DFT results

Within PBEsol, the (100) surface plane of CoIrCaSi2 in No. 119 (5.9 Å film) is found to have a calculated energy band gap of 0.00 eV.